Computed values

ωB97M-V/SMD//B3LYP-D4 predicts that the first transition state in the aqueous cleavage of the Si-Si bond of SiH(SiH3)2-SiH3 (a cluster model of silicon) by two HF (3 further explicit waters, etchant at 1 mol/L, its parts already together, associative path; at this point: Si-F forms and 2 H transfers) has a Wiberg bond order between the central Si and the leaving Si of 0.98, an intrinsic atomic orbital (IAO) charge on the Si center of 0.26 e, an IAO partial charge of the leaving silicon atom of 0.38 e and a Si-F WBO (bond being formed) of 0.18.
LDA predicts that anatase TiO2 with 1 Nd for Ti and 1 F for O in 8 formula units (lowest arrangement found, stress-free, space group Cm, the ideal anatase cell's axes a ≤ b) (remark: not checked against measurements; the cell is polar, so this may be a frozen ferroelectric's response; includes local shifts around the defects) has a point-charge polarization with formal ionic charges of 6.9 μC/cm2.
r2SCAN gives an O atom (bonded to 1 Ga and 3 Zn; 3.80 Å from the defect) at an O vacancy (charge +2; the missing O was bonded to 1 Ga and 3 Zn; nearest metals Ga at 2.5 Å, Zn at 2.6 Å, Zn at 2.7 Å, Zn at 2.8 Å and Ga at 3.6 Å) in amorphous Ga-Zn oxide (Ga:Zn = 1:1) (remark: such values missed their lab check; a learned potential made the glass; includes a lasting rearrangement of the glass) a C_Q(¹⁷O) of 4.22 MHz and a quadrupole asymmetry parameter η of 0.87.
PBEsol predicts that polar orthorhombic (Pca21) HfO2 with Gd on 6.25% of the cation sites and compensating vacancies on 1.56% of the O sites (film orientation (001), +1% biaxial strain, Hf30Gd2O63 simulation cell, one quasi-random structure) (remark: not checked against measurements) has a direction-averaged clamped-strain static permittivity of 23.6, a static dielectric constant normal to the film at fixed strain of 24.1, a one third of the trace of the optical dielectric tensor of 5.08, a κ along the long axis a (static, fixed strain) of 20.8, a b-axis static k value at fixed strain of 26.0 and a static dielectric constant along the polar c axis at fixed strain of 24.1.
optB86b-vdW on r2SCAN geometries predicts that vacancy-mediated Cu diffusion in Ti2CN (space group I4_1/amd, #141) (alloy with ordered site occupancy, diffusing atom at a Ti lattice site, forming a pair with a missing Ti atom) (remark: not checked against measurements) has a vacancy–solute binding energy, positive for attraction of -0.07 eV.
CCSD(T)//ωB97X-D3(BJ) predicts that the protolytic elimination of CH4 from SiH(CH3)3 + HCOOH to form SiH(CH3)2(OCHO) in the gas phase has a molar reaction enthalpy ΔrH at T = 298 K of -103.6 kJ mol⁻¹.
rev-vdW-DF2//r2SCAN+rVV10 gives a neutral C atom on P's site in clean InP(001)-2×4 with mixed dimers (2.77 nm² cell) (remark: r2SCAN+rVV10 missed its lab check; a carrier lies partly on the slab's underside; includes a rearrangement of the surface) a segregation energy from the seventh atomic layer to the top atomic layer (negative if favourable) of 0.58 eV.
RPBE//rev-vdW-DF2 predicts that the reaction MoCp(CO)2(NO)* → Mo(cyclo[CCHCHCHCH])(CO)2(NO)* + H* on Mo(110) precovered with 1.1 (Cp) per nm² (cell cross-section 1.75 nm^2) (remark: the barrier may be too high, as the path starts above the reactants' lowest state) has an Ea,app (from the gas-phase reactant) of -0.99 eV.
r2SCAN gives the Σ67 (337)[1-10] symmetric tilt grain boundary in fcc Al (remark: this method missed its lab check; a lower structure may exist) an excess energy of the grain boundary per unit area of 0.483 J m⁻² and an areal excess volume of 0.24 Å.
transition-state theory on ωB97M-V//r2SCAN+rVV10 predicts that the reaction [C5H7O2]* + Mo(cht)(CO)3 → [C5H7O2]Mo(cht)(CO)2* + CO (Mo(cht)(CO)3 = tricarbonyl(cycloheptatriene)molybdenum) at a full inhibitor layer of acetylacetone (enol) (bound by Hacac + OH* → C5H7O2* + H2O; 3.6 per nm²), less one molecule per cell, on a-Al2O3 with an OH site density of 7.2 sites/nm² (lateral cell area 1.11 nm², under 10 Pa of gas) (remark: not checked against measurements; a lower path may exist; from a constrained structure, not a true saddle; one patch of a glass that a learned potential made; the slab has a lower form; the top may be a constrained point on the way into the layer; with estimated vibrations) has a log10[k(250 °C)/s⁻¹] for the adsorbed precursor state reacting of -16.4.
r2SCAN on r2SCAN+rVV10 geometries predicts that intact adsorbed Al(NMe2)3 on SiO2 (amorphous, 4.1 surface OH per nm²) (at a coverage of 0.69/nm²) (remark: one small patch, and a learned potential made the glass; the surface is metastable, as it has a lower form; at best metastable, as a reacted form is lower) has an E_vac(with adsorbate) − E_vac(without adsorbate) of -0.68 eV.
PW6B95-D3(BJ)//ωB97X-D3(BJ) predicts that the formation of CuHClI from CuCl and HI by gas-phase oxidative addition (remark: the same calculation in ωB97M-V missed its lab check on activation energies) has an activation enthalpy at 298 K relative to the separated reactants on the triplet surface of 211.4 kJ mol⁻¹.
RPBE//r2SCAN+rVV10 gives the ligand transfer F* + AlCl(CH3)2 → Cl* + AlF(CH3)2, which hands Cl to a top Zr atom (originally bonded to 5 F and 3 O) on surface-fluorinated monoclinic ZrO2(-111) (F coverage: 18.0 atoms/nm²) (1.33 nm^2 surface supercell) (remark: r2SCAN+rVV10 missed its lab check on barriers; a higher saddle may lie on the way; the barrier may be largely the molecule's release from another site; the starting site has a lower form; the surface is metastable, as it has a lower form) an energy barrier from the adsorbed state of 0.73 eV, a transition state energy with respect to the separated reactants of 0.69 eV and a reverse barrier from the adsorbed products of 0.43 eV.
LDA on r2SCAN geometries gives the SESF on the (111) plane of Ni3Ga (space group Pm-3m, #221) (displacement vector 1/3[-1-12] on each of two successive planes) (remark: the same calculation in r2SCAN missed its lab check) a fault energy per unit area of 97.7 mJ/m².
r2SCAN gives the bcc Mo(110) / 7 atomic planes of N-terminated rock-salt TiN(111) / bcc Mo(110) junction (listed from the bottom up, matched at 10:9:10 surface cells, strained by up to 0.9%, close-packed rows parallel) (remark: an idealized interface) an interface spacing between TiN and the top Mo of 1.24 Å, a shortest interfacial N-Mo distance, TiN to top Mo of 2.07 Å and a shortest interfacial Ti-Mo distance, TiN to top Mo of 2.90 Å.
LAK on r2SCAN geometries gives an O atom (bonded to 3 In and 1 Ga; 3.76 Å from the defect) at interstitial H (charge -1; as a hydroxyl; nearest metals Ga at 2.5 Å, In at 2.6 Å, In at 2.8 Å, In at 2.9 Å and In at 3.0 Å) in amorphous indium gallium oxide with an atomic In:Ga ratio of 1:1 (remark: such values missed their lab check; a learned potential made the glass; metals trap two of the electrons, and in HSE06 such forms are almost never as stable as charge +1; includes a lasting rearrangement of the glass) a C_Q(¹⁷O) of -1.86 MHz.
PBEsol gives the band of the symmetric C-H stretch of CH3 bonded to O (3 modes per cell) at the reacting site after the step O-H* + Hf(OMe)4 → O-Hf(OMe)3* + MeOH on hydroxylated monoclinic HfO2(-111) slab carrying 2.3 bridging and 2.3 terminal OH groups per square nanometer (supercell cross-section 1.3 nm²) (remark: not checked against measurements; the product may have lower forms) a surface-normal component of the infrared intensity per cell of 130 km/mol.
ωB97X-D3(BJ) gives gaseous InF3(NCMe) (name: (acetonitrile)trifluoroindium) a zero-point vibrational energy (ZPVE) of 1.428 eV.
ωB97M-V//r2SCAN+rVV10 gives the reaction GeH4(g) → GeH3* + H* (dissociative adsorption; GeH3 goes to the Al rest atom and H to the Al adatom) at an adatom and the nearest rest atom (bare Al and bare Al) on clean AlN(0001) 2x2, Al adatom model (periodic surface cell, 1.00 nm²) (remark: r2SCAN+rVV10 missed its lab check on barriers; one fragment hasn't reached its own site) an energy barrier measured from the adsorbed state of 0.33 eV, an ETS relative to separated reactants of -0.28 eV and an energetic span δE, max(Ej − Ei) with state j after state i of 0.33 eV.
optB88-vdW//rev-vdW-DF2 gives V3B4 (space group Immm, #71) (remark: not checked against measurements) a ΔHf(298 K), harmonic approximation of -0.788 eV/atom.
B3LYP-D4/C-PCM predicts that the wet-etch step in which OH⁻(aq) breaks the Si-Si bond of Si(SiH3)(SnH3)(OH)-SiH3 (cluster model of SiGeSn) (1 M etchant, 3 more waters treated explicitly, associative channel) (remark: this method missed its lab check) has a Gibbs free energy at 25 °C of the upper point relative to the lower point (points taken from the ωB97M-V barrier) of 63.5 kJ mol⁻¹.
rev-vdW-DF2 gives the surface reaction NH2* → NH* + H* on the Al-terminated γ-TiAl(110) surface (remark: not checked against measurements) a ΔrE for separately adsorbed species of -0.64 eV.
RPBE on r2SCAN geometries gives 1/2[1-11](110) slip in RuTi (space group Pm-3m, #221) (remark: not checked against measurements) an unstable stacking-fault energy, also relaxed sideways of 1468 mJ/m².
scalar-relativistic r2SCAN predicts that a neutral Si atom interacting with a neutral Hf atom in vacuum (sign convention: + for a positive Hf end, state: lowest found) has a μ(R = 0.6 Å) of 3.36 D, a μ(R = 0.7 Å) of 3.72 D, a μ(R = 0.8 Å) of 3.28 D, a μ(R = 0.9 Å) of 3.35 D, a μ(R = 1 Å) of 3.10 D and a μ(R = 1.1 Å) of 2.10 D.
BEEF-vdW on rescaled rev-vdW-DF2 geometries predicts that a single fluorine solute atom on a substitutional site 4.5 Å below the (111) surface of palladium (remark: the same calculation in rev-vdW-DF2 missed its lab check on pure metals) has an E_sub (F from HF(g) − ½H2(g), Pd to Pd(s)) of 2.50 eV.
harmonic transition-state theory on rev-vdW-DF2 predicts that Br loss from adsorbed Mo(NH2)Br to give Mo(NH2)* and Br* on β-Mo2N(001) with Mo/N termination (remark: this method missed its lab check on barriers) has a log₁₀(k_−1/s⁻¹), reverse step, per site with θ = 1 for each reacting adsorbate, T = 300 °C of 11.3.
r2SCAN+rVV10 gives NH2 on an otherwise clean Cu(111) surface (associative (non-dissociative) adsorption at 1.14 nm⁻²) a q_ads (Bader, net) of -0.44 e, an adsorbate-induced work function change of -0.46 eV and an absolute value of the Hirshfeld magnetic moment on the adsorbate of 0.00 μB.
CCSD(T)//ωB97X-D3(BJ) predicts that the formation of RuHI(CO)3 from Ru(CO)3 and HI by gas-phase oxidative addition (remark: the same calculation in ωB97M-V missed its lab check on transition metals' reaction enthalpies) has a molar reaction enthalpy ΔrH at T = 298 K of -243.6 kJ mol⁻¹.
transition-state theory on r2SCAN+rVV10 (no better than guessing on published processes) gives the initial uptake of SiH4 with no inhibitor on bare Si0.5Ge0.5(100), with buckled dimers (p(2×2)) versus amorphous SiO2 with 4.1 OH per nm² (precursor at 10 Pa) (remark: this method missed its lab check on sticking probabilities; first steps on ideal surfaces, not a film's selectivity; one patch of a glass that a learned potential made; the limits are for a further step that takes 1 s or no time; the slab has a lower form; this approach missed its lab check on selectivity) a lower bound on log₁₀ of the uptake rate on bare SiGe relative to that on SiO2 (T = 600 °C) of 5.3 and an upper bound on log10 of the uptake rate ratio of bare SiGe to SiO2 at 600 °C of 7.0.
HSE06 gives Cr diffusing interstitially in zincblende silicon carbide (path: the lowest for long-range travel, charge +1) (remark: not checked against measurements) a migration barrier of 2.90 eV, a migration volume ΔVm = ∂Em/∂P of 3.7 Å3, a ∂Em/∂ε_biax in the (001) plane, tensile strain positive of -71 meV/%, a smallest signed change in migration barrier per unit tensile strain over all orientations, uniaxial stress along [110] of -96 meV/% and an upper limit over orientations of the slope of hopping barrier versus tensile strain, uniaxial loading along [110] of 21 meV/%.
B2GP-PLYP-D3(BJ)//ωB97X-D3(BJ) gives gaseous RhHF2 (name: difluorohydridorhodium) (remark: not checked against measurements) an IE_v of 10.78 eV, an adiabatic ionization energy (AIE) of 10.61 eV, a VEA of 2.75 eV, an AEA of 3.00 eV and an anion vertical electron detachment energy (VEDE) of 3.30 eV.
CCSD(T)//PBE0-D3(BJ) gives the gas-phase reaction TaH5 + HF → TaH4F + H2 (remark: not checked against measurements; the reactants first form a complex; the barrier from the reactants' complex may be much higher) an enthalpy of activation at 298 K (one step, relative to separated reactants) of -36.2 kJ mol⁻¹.